At the r²SCAN+rVV10 level, the reaction Si-O + H2O → Si-OH + H-O of one molecule with one Si-O bond in a-SiO₂ with a low mass density (for one representative 1.63 Å Si–O bond, attacked Si coordinated by 4 O, leaving O by 2 Si, Si–O–Si angle 136°) (remark: the glass is a bond-switching model) shows a ΔZPE of the pre-reaction complex (vs. free molecule + bare glass) of 0.12 eV, a zero-point energy (ZPE) contribution to the transition state energy, referenced to the isolated molecule and the empty glass of 0.03 eV and a zero-point vibrational energy correction to the reaction energy (isolated molecule and bare glass as reactants) of 0.09 eV.
At the r²SCAN+rVV10 level, the reaction Si-H + H2O → Si-OH + H2 of one molecule with one Si-H bond in silicon-rich amorphous SiN:H containing 13 at.% hydrogen (modeled as Si₅₂N₅₆H₁₆) (at one 1.49 Å bond picked for a low transition state, with the attacked Si bonded to 1 H, 2 N and 1 Si, and the leaving H to 1 Si) (remark: the glass is a bond-switching model) shows a ΔZPE of the pre-reaction complex (vs. free molecule + bare glass) of 0.11 eV, a zero-point energy (ZPE) contribution to the transition state energy, referenced to the isolated molecule and the empty glass of -0.01 eV and a ZPE-corrected minus uncorrected reaction energy (relative to the free gas and the empty glass, by-product released to the gas phase) of -0.14 eV.
At the r²SCAN+rVV10 level, the reaction Si-O + H2 → Si-H + H-O of one molecule with one Si-O bond in amorphous HfSiO4 (at one 1.59 Å bond picked for a low transition state, with the attacked Si bonded to 4 O, and the leaving O to 1 Si and 1 Hf at an angle of 103° to the bond) (remark: a learned potential made the glass) shows a ΔZPE of the pre-reaction complex (vs. free molecule + bare glass) of 0.10 eV.
At the r²SCAN+rVV10 level, the reaction Si-O + NH3 → Si-NH2 + H-O of one molecule with one Si-O bond in amorphous SiOC (9 at.% C, no H, modeled as Si₄₂C₁₀O₆₄) (attack on the Si of an SiO4 unit at one 1.67 Å bond chosen for a low saddle point, leaving O shared by 2 Si with a bridging angle of 158°) (remark: the glass is a bond-switching model; other bonds change too) shows a ΔZPE of the pre-reaction complex (vs. free molecule + bare glass) of 0.15 eV.
According to r²SCAN+rVV10, the reaction Si-CH3 + H2O → Si-OH + CH4 of one molecule with one Si-CH3 bond in amorphous organosilicate dielectric (SiCOH) containing one -CH3 group per silicon atom (simulated as Si₂₂C₂₂O₃₃H₆₆) (one typical bond, r = 1.84 Å, θ(Si–C–X) = 111°/111°/111°, nearest neighbors of attacked Si: 3 O and 1 C, of leaving C: 3 H and 1 Si) (remark: the glass is a bond-switching model) has a ΔZPE of the pre-reaction complex (vs. free molecule + bare glass) of 0.09 eV, a zero-point energy (ZPE) contribution to the transition state energy, referenced to the isolated molecule and the empty glass of -0.03 eV and a ZPE-corrected minus uncorrected reaction energy (relative to the free gas and the empty glass, by-product released to the gas phase) of 0.04 eV.
At the r²SCAN+rVV10 level, the reaction Si-N + H2O → Si-OH + H-N of one molecule with one Si-N bond in glassy Hf₂Si₂O₅N₂ (at one 1.78 Å bond picked for a low transition state and for a low product, with the attacked Si bonded to 3 O and 1 N, and the leaving N to 3 Si at angles of 116° and 120° to the bond) (remark: a learned potential made the glass) shows a ΔZPE of the pre-reaction complex (vs. free molecule + bare glass) of 0.10 eV and a zero-point vibrational energy correction to the reaction energy (isolated molecule and bare glass as reactants) of 0.13 eV.
According to r²SCAN+rVV10, the reaction B-N + HF → B-F + H-N of one molecule with one B-N bond in sp²-bonded amorphous BN (single 1.48 Å bond picked for low TS energy, attacked B 3-fold coordinated by N, leaving N 3-fold coordinated by B with its other bonds at 102° and 143° to this one) (remark: the glass is a bond-switching model) has a ΔZPE of the pre-reaction complex (vs. free molecule + bare glass) of 0.07 eV.
According to r²SCAN+rVV10, the reaction Si-H + H2S → Si-SH + H2 of one molecule with one Si-H bond in hydrogenated amorphous silicon carbonitride (SiCN:H) with 39% H (modelled as Si36N22C28H54) (at one 1.49 Å bond picked as typical, with the attacked Si bonded to H at 1.49, N at 1.74, N at 1.75 and C at 1.88 Å, and the leaving H to 1 Si) (remark: the glass is a bond-switching model) has a ΔZPE of the pre-reaction complex (vs. free molecule + bare glass) of 0.08 eV, a zero-point energy (ZPE) contribution to the transition state energy, referenced to the isolated molecule and the empty glass of -0.03 eV and a ZPE-corrected minus uncorrected reaction energy (relative to the free gas and the empty glass, by-product released to the gas phase) of -0.11 eV.
According to r²SCAN+rVV10, the reaction Si-C + HF → Si-F + H-C of one molecule with one Si-C bond in organosilicate glass (SiCOH) with 25% of the bridging O atoms replaced by CH₂ (Si₃₂C₁₆O₄₈H₃₂ supercell) (for one 1.86 Å Si–C bond selected for low transition-state energy, attacked Si coordinated by 2 O and 2 C, leaving C by 2 H and 2 Si, at 105°, 106° and 126° to the breaking bond) (remark: the glass is a bond-switching model) has a ΔZPE of the pre-reaction complex (vs. free molecule + bare glass) of 0.09 eV, a zero-point energy (ZPE) contribution to the transition state energy, referenced to the isolated molecule and the empty glass of 0.01 eV and a zero-point vibrational energy correction to the reaction energy (isolated molecule and bare glass as reactants) of 0.12 eV.
At the r²SCAN+rVV10 level, the reaction Si-N + HF → Si-F + H-N of one molecule with one Si-N bond in amorphous Si₄₄N₆₂H₂₆ (a model of SiN:H at 20 at.% H concentration) (at one 1.78 Å bond chosen for a low-lying TS, where the attacked Si has 4 N neighbors and the leaving N has 1 H and 2 Si, at 112° and 133° to the bond) (remark: the glass is a bond-switching model) shows a ΔZPE of the pre-reaction complex (vs. free molecule + bare glass) of 0.07 eV.
According to r²SCAN+rVV10, the reaction Si-CH3 + H2O → Si-OH + CH4 of one molecule with one Si-CH3 bond in porous organosilica glass (SiCOH) with Me/Si = 2/3 (simulation cell: Si₂₇C₁₈O₄₅H₅₄) (for one 1.84 Å Si–C bond selected for low product energy, attacked Si coordinated by 3 O and 1 C, leaving C by 3 H and 1 Si, at 110°, 111° and 111° to the breaking bond) (remark: the glass is a bond-switching model) has a ΔZPE of the pre-reaction complex (vs. free molecule + bare glass) of 0.09 eV, a zero-point energy (ZPE) contribution to the transition state energy, referenced to the isolated molecule and the empty glass of -0.01 eV and a ZPE-corrected minus uncorrected reaction energy (relative to the free gas and the empty glass, by-product released to the gas phase) of 0.04 eV.
At the r²SCAN+rVV10 level, the reaction P-O + H2 → P-H + H-O of one molecule with one P-O bond in borophosphosilicate glass with three B and two P to 14 Si (modelled as Si28B6P4O75) (at one 1.56 Å bond picked as typical, with the attacked P bonded to 4 O, and the leaving O to 1 P and 1 Si at an angle of 147° to the bond) (remark: the glass is a bond-switching model) shows a ΔZPE of the pre-reaction complex (vs. free molecule + bare glass) of 0.03 eV and a zero-point vibrational energy correction to the reaction energy (isolated molecule and bare glass as reactants) of 0.27 eV.